First-principles data

Compound; Space group; System; Method; out-of-plane strain normal to (0001) [%]
L11 NiCu; -; biaxially strained by -2.4% in the (0001) plane; GGA-PBEsol; 1.597
WSeTe; P63mc, no. 186; biaxially strained by +1.5% in the (0001) plane; PBE+D3(BJ); -0.607
Hf2TaS3Se3; P3m1, no. 156; biaxially strained by -2.4% in the (0001) plane; PBE+D3(BJ); 0.908
WVS4; P-3m1, no. 164; biaxially strained by +2% in the (0001) plane; PBE+D3(BJ); -0.703
TaNbVN3; P3m1, no. 156; biaxially strained by +2.4% in the (0001) plane; GGA-PBE; -0.739
ScCu2GaO4; P312, no. 149; biaxially strained by -1.5% in the (0001) plane; GGA-PBEsol; 0.787
ordered SnS1.5Se0.5; P3m1, no. 156; biaxially strained by +2% in the (0001) plane; PBE+D3(BJ); -1.756
Nb3TiN4; P-6m2, no. 187; biaxially strained by -2% in the (0001) plane; GGA-PBE; 0.667
Rb4TiPtBr12; P-3m1; +0.8% biaxial strain in the (0001) plane; GGA-PBEsol; -0.203
PbTiCSe; R3m, no. 160; biaxially strained by -1.5% in the (0001) plane; rev-vdW-DF2; 0.928
SrAg4PSb; R3m, no. 160; biaxially strained by -1% in the (0001) plane; GGA-PBEsol; 0.840
ordered Sn1.5Ge1.5N4; R3, no. 146; biaxially strained by -2.4% in the (0001) plane; GGA-PBEsol; 1.095
Pd4Ni3; R-3m, no. 166; biaxially strained by +2% in the (0001) plane; GGA-PBEsol; -1.532
Ge2SbInTe5; P3m1, no. 156; biaxially strained by +1.2% in the (0001) plane; r2SCAN+rVV10; -1.561
Hf2ZrCN; R3m, no. 160; biaxially strained by -1.5% in the (0001) plane; r²SCAN; 0.779
Nb2SSe2Te; P3m1; +1% biaxial strain in the (0001) plane; PBE+D3(BJ); -0.459
Ge3Si3N8; R3; +1% biaxial strain in the (0001) plane; GGA-PBE; -0.454
Li2Sn2C3; R3m, no. 160; biaxially strained by +1.6% in the (0001) plane; GGA-PBEsol; -0.785
Mo4SSe7; P3m1; -0.5% biaxial strain in the (0001) plane; PBE+D3(BJ); 0.204
InGaNSb; R3m, no. 160; biaxially strained by -1% in the (0001) plane; GGA-PBEsol; 0.726
NbPBr; P-6m2; -0.5% biaxial strain in the (0001) plane; PBE+D3(BJ); 0.266
ditungsten carbide (W2C); P-31m, no. 162; biaxially strained by -1.5% in the (0001) plane; r²SCAN; 1.578
MoRu4; P-6m2, no. 187; biaxially strained by +2% in the (0001) plane; GGA-PBEsol; -1.239
EuGeN2; P3m1; +1% biaxial strain in the (0001) plane; GGA-PBEsol; -1.048
ordered TiAl0.5Ga0.5O3; R3, no. 146; biaxially strained by +1.5% in the (0001) plane; GGA-PBEsol; -1.404
Ti3Al; P63/mmc; -2.25% biaxial strain in the (0001) plane; GGA-PBEsol; 1.237
Ge2BiSbSe5; R3m, no. 160; biaxially strained by -1% in the (0001) plane; rev-vdW-DF2; 0.973
CoCu5Sn6; R-3, no. 148; biaxially strained by -3% in the (0001) plane; GGA-PBE; 2.656
CdMn3Te4; R3m, no. 160; biaxially strained by +1.6% in the (0001) plane; GGA-PBE; -1.449
ordered In0.5Al0.5P0.5Sb0.5; R3m, no. 160; biaxially strained by -1.2% in the (0001) plane; GGA-PBEsol; 0.751
MoTiS4; P-3m1; +1.5% biaxial strain in the (0001) plane; PBE+D3(BJ); -0.540
Ga2AlN2P; P3m1, no. 156; biaxially strained by +1.5% in the (0001) plane; GGA-PBE; -0.815